First-principles data

## CH2CCHCCH* → CH2CCHCC* + H* on the Al-terminated NiAl(100) surface
harmonic transition-state theory on RPBE//rev-vdW-DF2 results
log10 of the forward rate constant in s⁻¹ at 200 °C: -0.6
log10 of the forward rate constant in s⁻¹ at 300 °C: 1.9
log10 of the forward rate constant in s⁻¹ at 400 °C: 3.7
log₁₀(k_−1/s⁻¹), reverse step, per site with θ = 1 for each reacting adsorbate, T = 300 °C: 5.7
log10 of the reactive sticking coefficient at 300 °C: 0.0

## the reaction Hf(NH2)CpCl3* → HfCpCl3* + NH2* on Hf/N-terminated HfN(100)
harmonic transition-state theory on r2SCAN+rVV10//rev-vdW-DF2 results
remark: the same calculation in rev-vdW-DF2 missed its lab check on barriers
log10 of the forward rate constant in s⁻¹ at 200 °C: 1.4
log10 of the forward rate constant in s⁻¹ at 300 °C: 3.3
log10 of the forward rate constant in s⁻¹ at 400 °C: 4.7
log₁₀(k_−1/s⁻¹), reverse step, per site with θ = 1 for each reacting adsorbate, T = 300 °C: 4.1

## surface reaction cyclo[C(CHCH3)CHCHCHCH](ads) → cyclo[C(CHCH2)CHCHCHCH](ads) + H(ads) on Rh(100)
harmonic transition-state theory on RPBE//rev-vdW-DF2 results
log10 of the forward rate constant in s⁻¹ at 200 °C: 7.8
log10 of the forward rate constant in s⁻¹ at 300 °C: 8.7
log10 of the forward rate constant in s⁻¹ at 400 °C: 9.2
log₁₀(k_−1/s⁻¹), reverse step, per site with θ = 1 for each reacting adsorbate, T = 300 °C: 6.6
log10 of the reactive sticking coefficient at 300 °C: 0.0

## reaction Ni(PF3)* → Ni* + PF3* on Ni-terminated δ-Ni2Si(100) (axes b < a < c) precovered with 15.3 Si per nm², simulation cell of 1.05 nm² in the surface plane
harmonic transition-state theory on optB88-vdW//rev-vdW-DF2 results
remark: the same calculation in rev-vdW-DF2 missed its lab check on clean surfaces' barriers
log10 of the forward rate constant in s⁻¹ at 200 °C: 1.4
log10 of the forward rate constant in s⁻¹ at 300 °C: 3.6
log10 of the forward rate constant in s⁻¹ at 400 °C: 5.1
log₁₀(k_−1/s⁻¹), reverse step, per site with θ = 1 for each reacting adsorbate, T = 300 °C: 9.4

## the reaction H2* → 2 H* on Si-terminated NiSi2(111) precovered with 15.6 Si per nm², 1.15 nm² cell
harmonic transition-state theory on rev-vdW-DF2 results
remark: this method missed its lab check on clean surfaces' barriers
log10 of the forward rate constant in s⁻¹ at 200 °C: -0.2
log10 of the forward rate constant in s⁻¹ at 300 °C: 1.4
log10 of the forward rate constant in s⁻¹ at 400 °C: 2.5
log₁₀(k_−1/s⁻¹), reverse step, per site with θ = 1 for each reacting adsorbate, T = 300 °C: 3.2
log10 of the reactive sticking coefficient at 300 °C: -9.6

## reaction Ru(cod)(CO)3* → Ru(cyclo[CCH2CH2CHCHCH2CH2CH])(CO)3* + H* on Ru(0001) precovered with 7.5 NH per nm², 1.59 nm² cell, cod: 1,5-cyclooctadiene
harmonic transition-state theory on rev-vdW-DF2 results
remark: this method missed its lab check on clean surfaces' barriers; it may split as it lands; the layer has a lower arrangement that the search missed; the barrier may be too high, as the path starts above the reactants' lowest state; the saddle has no imaginary mode on a rigid slab; may be too fast, as any rise to the separated fragments isn't counted
log10 of the forward rate constant in s⁻¹ at 200 °C: 3.4
log10 of the forward rate constant in s⁻¹ at 300 °C: 5.1
log10 of the forward rate constant in s⁻¹ at 400 °C: 6.2

## CH3NH2(a) → CH3NH(a) + H(a) on Ti5Si3(0001)-Si/Ti
harmonic transition-state theory on RPBE//rev-vdW-DF2 results
remark: the program warned about an electronic state
log10 of the forward rate constant in s⁻¹ at 200 °C: 3.6
log10 of the forward rate constant in s⁻¹ at 300 °C: 5.2
log10 of the forward rate constant in s⁻¹ at 400 °C: 6.3
log₁₀(k_−1/s⁻¹), reverse step, per site with θ = 1 for each reacting adsorbate, T = 300 °C: -6.7
log10 of the reactive sticking coefficient at 300 °C: -4.5

## bond cleavage in SiH4* giving SiH3* + H* on Si-terminated C54-TiSi2(111) after preadsorption of 15.4 F atoms nm⁻², simulation cell of 1.36 nm² in the surface plane
harmonic transition-state theory on RPBE//rev-vdW-DF2 results
remark: the surface itself rearranges; the layer rearranges into a lower form than its reference; the layer has a lower arrangement that the search missed; counts from the reactant's rearranged layer; may include a further rebuilding of the surface; the barrier may be too low, as DFT didn't follow the whole path; the reactant is unbound in this method, so this means little
log10 of the forward rate constant in s⁻¹ at 200 °C: -8.3
log10 of the forward rate constant in s⁻¹ at 300 °C: -5.0
log10 of the forward rate constant in s⁻¹ at 400 °C: -2.6

## the reaction CNH2* → CNH* + H* on Al-terminated D023-ZrAl3(110)
harmonic transition-state theory on RPBE//rev-vdW-DF2 results
log10 of the forward rate constant in s⁻¹ at 200 °C: -0.2
log10 of the forward rate constant in s⁻¹ at 300 °C: 2.1
log10 of the forward rate constant in s⁻¹ at 400 °C: 3.6
log₁₀(k_−1/s⁻¹), reverse step, per site with θ = 1 for each reacting adsorbate, T = 300 °C: 5.1

## H abstraction from (CH3)3CNH2* forming CH3C(CH2)(CH3)NH2* and H* on Mo(110) functionalized with 2.3 acac per nm², 1.75 nm² cell, acac: acetylacetonate
harmonic transition-state theory on rev-vdW-DF2 results
remark: this method missed its lab check on clean surfaces' barriers; the layer has a lower arrangement that the search missed; may be too fast, as any rise to the separated fragments isn't counted
log10 of the forward rate constant in s⁻¹ at 200 °C: 6.5
log10 of the forward rate constant in s⁻¹ at 300 °C: 7.6
log10 of the forward rate constant in s⁻¹ at 400 °C: 8.4

## CF3C(O)2CC(CF3)O* → CC(CF3)O* + CF3C(O)O* on Ir(100)
harmonic transition-state theory on optB88-vdW//rev-vdW-DF2 results
remark: the same calculation in rev-vdW-DF2 missed its lab check on barriers
log10 of the forward rate constant in s⁻¹ at 200 °C: 9.0
log10 of the forward rate constant in s⁻¹ at 300 °C: 9.8
log10 of the forward rate constant in s⁻¹ at 400 °C: 10.3
log₁₀(k_−1/s⁻¹), reverse step, per site with θ = 1 for each reacting adsorbate, T = 300 °C: 2.2

## reaction Co(tmeda)Cl2* → Co(CH3N(CH2)CH2CH2N(CH3)CH3)Cl2* + H* on Si-terminated CoSi2(111) precovered with 8.1 H per nm², 1.49 nm² cell, tmeda: tetramethylethylenediamine
harmonic transition-state theory on RPBE//rev-vdW-DF2 results
remark: an adsorbed state may be short-lived; it may split as it lands; the layer has a lower arrangement that the search missed; the barrier may be far too high, as the path may not begin at the reactant's lowest pose; may be too fast, as any rise to the separated fragments isn't counted
log10 of the forward rate constant in s⁻¹ at 200 °C: -9.1
log10 of the forward rate constant in s⁻¹ at 300 °C: -5.1
log10 of the forward rate constant in s⁻¹ at 400 °C: -2.2

## decomposition of surface-bound CHCHCHC to surface-bound CCHCHC and hydrogen adatom on Pt(111)
harmonic transition-state theory on optB88-vdW//rev-vdW-DF2 results
remark: the same calculation in rev-vdW-DF2 missed its lab check on barriers
log10 of the forward rate constant in s⁻¹ at 200 °C: 6.5
log10 of the forward rate constant in s⁻¹ at 300 °C: 7.6
log10 of the forward rate constant in s⁻¹ at 400 °C: 8.4
log₁₀(k_−1/s⁻¹), reverse step, per site with θ = 1 for each reacting adsorbate, T = 300 °C: 7.1

## surface step SiClN(C(CH3)(NCH(CH3)2))(CH(CH3)2)* → SiCl* + iPr-amd* on Ni/Si-terminated NiSi (010) (cell setting b < a < c), iPr-amd: N,N'-diisopropylacetamidinate
harmonic transition-state theory on rev-vdW-DF2 results
remark: this method missed its lab check on barriers; the surface itself rearranges
log10 of the forward rate constant in s⁻¹ at 200 °C: 10.5
log10 of the forward rate constant in s⁻¹ at 300 °C: 11.0
log10 of the forward rate constant in s⁻¹ at 400 °C: 11.3
log₁₀(k_−1/s⁻¹), reverse step, per site with θ = 1 for each reacting adsorbate, T = 300 °C: 3.2

## SiH3CH3* dissociation to SiH2CH3* + H* on the Ru/Si termination of CsCl-type RuSi(110), Cl-precovered at 7.2 nm⁻², simulation cell of 0.97 nm² in the surface plane
harmonic transition-state theory on optB88-vdW//rev-vdW-DF2 results
remark: the same calculation in rev-vdW-DF2 missed its lab check on clean surfaces' barriers; the layer rearranges into a higher form than its reference, and a lower one may exist; the surface itself rearranges
log10 of the forward rate constant in s⁻¹ at 200 °C: 8.6
log10 of the forward rate constant in s⁻¹ at 300 °C: 9.4
log10 of the forward rate constant in s⁻¹ at 400 °C: 9.9

## CH3C(CH2)NC(CH2)NC(CH2)CH3* → CH3C(CH)NC(CH2)NC(CH2)CH3* + H* step on the (001) face of Al/Cu-terminated η2-CuAl, indexed with b < c < a
harmonic transition-state theory on optB88-vdW//rev-vdW-DF2 results
remark: the same calculation in rev-vdW-DF2 missed its lab check on barriers
log10 of the forward rate constant in s⁻¹ at 200 °C: 4.2
log10 of the forward rate constant in s⁻¹ at 300 °C: 5.8
log10 of the forward rate constant in s⁻¹ at 400 °C: 7.0
log₁₀(k_−1/s⁻¹), reverse step, per site with θ = 1 for each reacting adsorbate, T = 300 °C: 4.6

## reaction Ti(N(CH3)2)2Cl2* → Ti(N(CH3)2)2Cl* + Cl* on Al-terminated γ-TiAl(110) precovered with 3.7 N(CH3)2 per nm², simulation cell of 1.37 nm² in the surface plane
harmonic transition-state theory on r2SCAN+rVV10//rev-vdW-DF2 results
remark: the same calculation in rev-vdW-DF2 missed its lab check on clean surfaces' barriers; the energy of spin polarization is rev-vdW-DF2's; the program warned about an electronic state; the layer rearranges into a higher form than its reference, and a lower one may exist; the slab's lower magnetic state isn't used; may be too fast, as any rise to the separated fragments isn't counted
log10 of the forward rate constant in s⁻¹ at 200 °C: -4.2
log10 of the forward rate constant in s⁻¹ at 300 °C: -2.0
log10 of the forward rate constant in s⁻¹ at 400 °C: -0.4
log10(s_r) at 300 °C, with s_r the reactive sticking coefficient without blocking by the layer: -14.6

## reaction HfF4* + Si* → HfF3* + SiF* on Si-terminated HfSi(210) (axes b < c < a)
harmonic transition-state theory on rev-vdW-DF2 results
remark: this method missed its lab check on barriers; the saddle is only one stage's, and another may be higher; the barrier may be too low, as DFT didn't follow the whole path; DFT didn't follow the whole path
log10 k_fwd (s⁻¹ per site, unit coverages) at 200 °C: 0.1
log10 k_fwd (s⁻¹ per site, unit coverages) at 300 °C: 2.4
log10 k_fwd (s⁻¹ per site, unit coverages) at 400 °C: 3.9
log₁₀(k_−1/s⁻¹), reverse step, per site with θ = 1 for each reacting adsorbate, T = 300 °C: 11.0

## SiHCH3* → SiCH3* + H* on the Si-terminated Mo5Si3(110) surface
harmonic transition-state theory on RPBE//rev-vdW-DF2 results
log10 of the forward rate constant in s⁻¹ at 200 °C: 11.5
log10 of the forward rate constant in s⁻¹ at 300 °C: 11.7
log10 of the forward rate constant in s⁻¹ at 400 °C: 11.9
log₁₀(k_−1/s⁻¹), reverse step, per site with θ = 1 for each reacting adsorbate, T = 300 °C: 8.5

## reaction AlH2(iPr-amd)* → AlH(iPr-amd)* + H* on Al-terminated Ni2Al3(10-11), iPr-amd: N,N'-diisopropylacetamidinate
harmonic transition-state theory on optB88-vdW//rev-vdW-DF2 results
remark: the same calculation in rev-vdW-DF2 missed its lab check on barriers
log10 of the forward rate constant in s⁻¹ at 200 °C: 9.5
log10 of the forward rate constant in s⁻¹ at 300 °C: 10.5
log10 of the forward rate constant in s⁻¹ at 400 °C: 11.2
log₁₀(k_−1/s⁻¹), reverse step, per site with θ = 1 for each reacting adsorbate, T = 300 °C: 5.6
log10 of the reactive sticking coefficient at 300 °C: 0.0

## the reaction Al(CH3CH(CH2)CH3)2I* → Al(CH3CH(CH2)CH3)2* + I* on Al-terminated Al3Ti(110)
harmonic transition-state theory on r2SCAN+rVV10//rev-vdW-DF2 results
remark: the same calculation in rev-vdW-DF2 missed its lab check on barriers; no saddle, as the path falls straight to the products; further bonds break past the saddle
log10 of the forward rate constant in s⁻¹ at 200 °C: 12.6
log10 of the forward rate constant in s⁻¹ at 300 °C: 12.6
log10 of the forward rate constant in s⁻¹ at 400 °C: 12.5
log₁₀(k_−1/s⁻¹), reverse step, per site with θ = 1 for each reacting adsorbate, T = 300 °C: 10.7

## reaction Pt(CH3)3(Cp)* → Pt(CH2)(CH3)2(Cp)* + H* on Si-terminated PtSi(011) (axes b < a < c) precovered with 17.7 Pt per nm², simulation cell of 1.58 nm² in the surface plane
harmonic transition-state theory on optB88-vdW//rev-vdW-DF2 results
remark: the same calculation in rev-vdW-DF2 missed its lab check on clean surfaces' barriers; an adsorbed state may be short-lived; the barrier may be far too high, as the path may not begin at the reactant's lowest pose; may be too fast, as any rise to the separated fragments isn't counted
log10 of the forward rate constant in s⁻¹ at 200 °C: 6.4
log10 of the forward rate constant in s⁻¹ at 300 °C: 7.7
log10 of the forward rate constant in s⁻¹ at 400 °C: 8.5

## the reaction Cu(hfac)(cod)* → Cu(cyclo[CH2CH2CHCHCH2CHCHCH])(hfac)* + H* on Al-terminated θ-CuAl2(001) precovered with 21.9 Cu per nm², 1.83 nm² cell, cod: 1,5-cyclooctadiene, hfac: hexafluoroacetylacetonate
harmonic transition-state theory on optB88-vdW//rev-vdW-DF2 results
remark: the same calculation in rev-vdW-DF2 missed its lab check on clean surfaces' barriers; the surface itself rearranges; the layer rearranges into a lower form than its reference; an adsorbed state may be short-lived; it may split as it lands; the barrier may be far too high, as the path may not begin at the reactant's lowest pose; counts from the reactant's rearranged layer; the top may be too high, as its layer is in a higher form than the reactant's; the layer is metastable; may be too fast, as any rise to the separated fragments isn't counted
log10 of the forward rate constant in s⁻¹ at 200 °C: 1.2
log10 of the forward rate constant in s⁻¹ at 300 °C: 3.2
log10 of the forward rate constant in s⁻¹ at 400 °C: 4.6

## hydrogen transfer from CH3C(O)CHC(CH2)O* to the Sc/Si-terminated ScSi(010) surface (c < a < b axis convention) to give CH2C(O)CHC(CH2)O* and H*
harmonic transition-state theory on r2SCAN+rVV10//rev-vdW-DF2 results
remark: the same calculation in rev-vdW-DF2 missed its lab check on barriers
log10 of the forward rate constant in s⁻¹ at 200 °C: 5.1
log10 of the forward rate constant in s⁻¹ at 300 °C: 6.4
log10 of the forward rate constant in s⁻¹ at 400 °C: 7.3
log₁₀(k_−1/s⁻¹), reverse step, per site with θ = 1 for each reacting adsorbate, T = 300 °C: 5.0

## the reaction CH3CCH* → CH2CCH* + H* on Mo/Si-terminated tetragonal MoSi2(110)
harmonic transition-state theory on RPBE//rev-vdW-DF2 results
log10 of the forward rate constant in s⁻¹ at 200 °C: 2.5
log10 of the forward rate constant in s⁻¹ at 300 °C: 4.4
log10 of the forward rate constant in s⁻¹ at 400 °C: 5.6
log₁₀(k_−1/s⁻¹), reverse step, per site with θ = 1 for each reacting adsorbate, T = 300 °C: 9.6
log10 of the reactive sticking coefficient at 300 °C: 0.0

## the reaction AlH(CH3)2* → Al(CH3)2* + H* on Al/Ru-terminated RuAl(110)
harmonic transition-state theory on rev-vdW-DF2 results
remark: this method missed its lab check on barriers; it probably has a faster way to split
log10 of the forward rate constant in s⁻¹ at 200 °C: 11.8
log10 of the forward rate constant in s⁻¹ at 300 °C: 12.3
log10 of the forward rate constant in s⁻¹ at 400 °C: 12.6
log₁₀(k_−1/s⁻¹), reverse step, per site with θ = 1 for each reacting adsorbate, T = 300 °C: 11.1
log10 of the reactive sticking coefficient at 300 °C: 0.0

## H transfer to the surface (SiH3Cl* → SiH2Cl* + H*) on the Si-terminated Mo3Si(110) slab with a preadsorbed Cl layer of 8.9 atoms nm⁻², simulation cell of 1.35 nm² in the surface plane
harmonic transition-state theory on RPBE//rev-vdW-DF2 results
remark: the saddle has no imaginary mode on a rigid slab; the layer rearranges into a higher form than its reference, and a lower one may exist; DFT didn't follow the whole path
log10 of the forward rate constant in s⁻¹ at 200 °C: -11.5
log10 of the forward rate constant in s⁻¹ at 300 °C: -7.7
log10 of the forward rate constant in s⁻¹ at 400 °C: -5.1
log₁₀(k_−1/s⁻¹), reverse step, per site with θ = 1 for each reacting adsorbate, T = 300 °C: 9.0
log10(s_r) at 300 °C, with s_r the reactive sticking coefficient without blocking by the layer: -23.5

## SiH3CH3* → SiH2CH3* + H* on Co/Si-terminated CoSi(100) with 3.4 preadsorbed CO per nm², simulation cell of 1.17 nm² in the surface plane
harmonic transition-state theory on r2SCAN+rVV10//rev-vdW-DF2 results
remark: the same calculation in rev-vdW-DF2 missed its lab check on clean surfaces' barriers; the slab's lower magnetic state isn't used
log10 of the forward rate constant in s⁻¹ at 200 °C: 11.0
log10 of the forward rate constant in s⁻¹ at 300 °C: 11.4
log10 of the forward rate constant in s⁻¹ at 400 °C: 11.7
log₁₀(k_−1/s⁻¹), reverse step, per site with θ = 1 for each reacting adsorbate, T = 300 °C: 9.5
log10(s_r) at 300 °C, with s_r the reactive sticking coefficient without blocking by the layer: 0.0

## elementary step Rh(CH2CHCH2)(CO)2* → Rh(CH2CHCH2)(CO)* + CO* on RhAl(110) (Al/Rh termination) precovered with 2.0 CH3CH(CH2)CH3 per nm², simulation cell of 1.01 nm² in the surface plane
harmonic transition-state theory on optB88-vdW//rev-vdW-DF2 results
remark: the same calculation in rev-vdW-DF2 missed its lab check on clean surfaces' barriers; the layer rearranges into a higher form than its reference, and a lower one may exist; may be too fast, as any rise to the separated fragments isn't counted
log10 of the forward rate constant in s⁻¹ at 200 °C: 10.7
log10 of the forward rate constant in s⁻¹ at 300 °C: 11.2
log10 of the forward rate constant in s⁻¹ at 400 °C: 11.6
log10(s_r) at 300 °C, with s_r the reactive sticking coefficient without blocking by the layer: 0.0

## decomposition of surface-bound CH3NC(CH3)O to surface-bound CH3C(O)NCH2 and hydrogen adatom on Cu(111)
harmonic transition-state theory on RPBE//rev-vdW-DF2 results
log10 of the forward rate constant in s⁻¹ at 200 °C: -3.5
log10 of the forward rate constant in s⁻¹ at 300 °C: -0.7
log10 of the forward rate constant in s⁻¹ at 400 °C: 1.3
log₁₀(k_−1/s⁻¹), reverse step, per site with θ = 1 for each reacting adsorbate, T = 300 °C: 7.9

## ZrI4* + SiI3* → ZrI3* + SiI4* on Si-terminated ZrSi2(021), indexed in the c < a < b setting
harmonic transition-state theory on RPBE//rev-vdW-DF2 results
remark: a lower path, on which other bonds change too, may exist; the barrier may be far too high, as the top wasn't joined to the reactant; no saddle, as the path falls straight to the products; further bonds break past the saddle
log10 k_fwd (s⁻¹ per site, unit coverages) at 200 °C: 4.5
log10 k_fwd (s⁻¹ per site, unit coverages) at 300 °C: 5.9
log10 k_fwd (s⁻¹ per site, unit coverages) at 400 °C: 6.9
log₁₀(k_−1/s⁻¹), reverse step, per site with θ = 1 for each reacting adsorbate, T = 300 °C: 10.8